Task: estimate the CCSD(T)//ωB97X-D3(BJ) result for the gas-phase dissociative electron attachment e⁻ + AlEt2 → AlEt + C2H5⁻ (remark: not checked against measurements).
Answer: thermodynamic threshold energy at 0 K 1.85 eV

Task: estimate the transition-state theory on ωB97M-V//r2SCAN+rVV10 result for the etch step (*N)2SiF2 + NH3(g) → (*N)SiF2(NH2) + *NH (NH3 breaking the Si-N back bond; once the site has reacted with 1 HF; the site also has a dative bond to *NH2) on β-Si₃N₄ (0001) slab with 6.0 surface NH₂ and 6.0 surface NH per square nanometer (simulation cell with a 1.50 nm² cross-section parallel to the surface) (remark: r2SCAN+rVV10 missed its lab check on barriers).
Answer: log10 of the pseudo-first-order rate constant in s⁻¹ per free site, from the gas at 1 Torr and 25 °C -18.9, log10 of the pseudo-first-order rate constant in s⁻¹ per free site, from the gas at 1 Torr and 250 °C -10.1, log10 of the pseudo-first-order rate constant in s⁻¹ per free site, from the gas at 1 Torr and 600 °C -5.4, log10 k (k in s⁻¹) at 25 °C, starting from the adsorbed state -15.2, log10 k (k in s⁻¹) at 250 °C, starting from the adsorbed state -3.9 and log10 k (k in s⁻¹) at 600 °C, starting from the adsorbed state 2.1

Task: estimate the DFT-r2SCAN result for an O atom (bonded to 2 Ga and 1 Zn; 3.47 Å from the defect) at an O vacancy (charge +2; the missing O was bonded to 1 Ga and 2 Zn; nearest metals Ga at 2.0 Å, Zn at 2.1 Å, Zn at 2.7 Å, Ga at 3.1 Å and Ga at 3.1 Å) in amorphous InGaZnO4 (cooled at 3 K/ps) (remark: not checked against measurements; a learned potential made the glass; the structure isn't a minimum in HSE06; includes a lasting rearrangement of the glass; without the cell's charged background, about 0.2 eV higher per unit of positive charge; with the core hole its sign may differ).
Answer: ΔEB(O 1s, initial state) with respect to the pristine-film O average -0.22 eV and initial-state chemical shift of the O 1s XPS binding energy from the same atom's defect-free value -0.32 eV

Task: estimate the r2SCAN+rVV10 result for the reaction Ru(tmm)(CO)3 → C7H5O3Ru* + H* (by C-H scission; Ru(tmm)(CO)3 = tricarbonyl(trimethylenemethane)ruthenium) at a full inhibitor layer of thiophene (bound by thiophene → C4H4S*; 2.5 per nm²) on bare Ru(0001) (1.57 nm² cell).
Answer: d(C–H) of the reacting pair at the TS 1.64 Å, d(H–Ru) of the reacting pair at the TS 1.62 Å and d(C–Ru) of the reacting pair at the TS 2.09 Å

Q: What does rev-vdW-DF2 give for the formation of solid niobium from NbF₅(g) and 5/3 SiH₃CH₃(g) with release of 5/3 SiF₃CH₃(g) and 5/2 H₂(g) (remark: this method missed its lab check, putting depositions too far uphill)?
A: The ΔEel for the reaction is -2.14 eV, the ΔrG at 200 °C, pi = 1 bar for every gas is -2.84 eV, the ΔrG at 300 °C, pi = 1 bar for every gas is -2.97 eV and the ΔrG at 400 °C, pi = 1 bar for every gas is -3.11 eV.

Task: estimate the PBEsol on r2SCAN+rVV10 geometries result for a (001)-oriented polar orthorhombic HfO₂ film (space group Pca2_1) between two short-circuited CoAl(110) electrodes (8 cation layers thick, CsCl-type CoAl strained to match the film, abrupt interfaces, single domain, polarization referenced to cubic fluorite) (remark: not checked against measurements; the electrode is strained by up to 7.3%).
Answer: out-of-plane internal field E_int in the film (positive if parallel to the polarization) 4.7 MV/cm

Q: What does HISS give for holes self-trapped as a peroxide in the +2 charge state in amorphous indium zinc oxide (In:Zn atomic ratio 1:2) (on atoms within a few Å of an O site at the top of the valence band, originally bonded to Zn at 1.99 Å, In at 2.12 Å, In at 2.41 Å, Zn at 2.49 Å) (remark: a learned potential made the glass; not checked against measurements, and a related check on crystals missed; one site in one model)?
A: The transition level ε(2+/0) measured down from the CBM is 1.78 eV and the transition level ε(2+/0) measured from the VBM is 1.05 eV.

Q: What does CCSD(T)//ωB97X-D3(BJ) give for gaseous Nb(SH)2 (name: bis(sulfanyl)niobium) (remark: not checked against measurements; a ground state's spin is unsure)?
A: The adiabatic EA is 1.45 eV and the vertical photodetachment energy of the anion is 1.84 eV.

Task: estimate the rev-vdW-DF2//r2SCAN+rVV10 result for the reaction O(surface) + F2(g) → 2 F(surface) + 1/2 O2(g) on fluorinated (110) surface of rutile SnO₂, with initial terminal and bridging F coverages of 4.7 and 4.7 nm⁻², respectively, after substituting 2 F for each of 3.1 O per nm² (simulation cell with a 1.29 nm² cross-section parallel to the surface) (remark: not checked against measurements; a rebuilt layer, which a real surface needn't reach; sensitive to the slab's thickness).
Answer: avg. reaction energy, zero to current coverage -3.27 eV

Task: estimate the DFT-r2SCAN result for Ge on Si's site next to interstitial O in alpha-quartz SiO2 (P3221) (charge 0, C1 symmetry, local vibrational mode: the only one, an asymmetric O-O-Si stretch, in a phonon gap) (remark: its lab check passed, but had no case like this).
Answer: Δω_harm (¹⁶O → ¹⁸O at the defect O) -27.3 1/cm and change in harmonic vibrational wavenumber when one ¹⁶O located 1.48 Å from the defect's oxygen is replaced by ¹⁸O -17.1 1/cm

Task: estimate the PBEsol + Boltzmann transport with a constant mean free path result for LuZn3 (Pnma) (r2SCAN structure, axes b < a < c) (remark: the same calculation in r2SCAN missed its lab check).
Answer: apparent carrier concentration from the magnitude of the mean Hall coefficient at 295 K 2.21 ×10²² cm⁻³ and Hall-effect mobility at 295 K per nm of carrier mean free path 1.74 cm2/V·s

Task: estimate the DFT-r2SCAN result for a Ga atom (bonded to 4 O; 3.79 Å from the defect) at an O vacancy (charge +2; the missing O was bonded to 2 Ga and 1 Zn; nearest metals Zn at 2.6 Å, Ga at 2.9 Å, Ga at 3.0 Å, Ga at 3.1 Å and Ga at 3.2 Å) in a-Ga-Zn-O (cation ratio Ga:Zn = 2:1) (remark: not checked against measurements; a learned potential made the glass; without the cell's charged background, about 0.2 eV higher per unit of positive charge; with the core hole its sign may differ).
Answer: ΔEB(Ga 1s, initial state) with respect to the pristine-film Ga average -0.34 eV and initial-state chemical shift of the Ga 1s XPS binding energy from the same atom's defect-free value 0.11 eV